Compound  Space group  Theory  Result
VNb4Ti4Na2N11  R-3m  r²SCAN  density 5.88 g cm⁻³; energy relative to the most stable decomposition products 8 meV atom⁻¹; atomization energy per atom 6.16 eV atom⁻¹; N(EF) 0.05 per eV per atom
La3YTi2O10  Pm  r²SCAN  density 5.30 g cm⁻³; energy relative to the most stable decomposition products 23 meV atom⁻¹; atomization energy per atom 7.03 eV atom⁻¹
half-Heusler BeLiN  -  r²SCAN  density 2.44 g cm⁻³; energy relative to the most stable decomposition products 168 meV atom⁻¹; atomization energy per atom 4.22 eV atom⁻¹
CrTa11Ge24  C222  GGA-PBEsol  density 11.15 g cm⁻³; energy relative to the most stable decomposition products 16 meV atom⁻¹; N(EF) 0.39 per eV per atom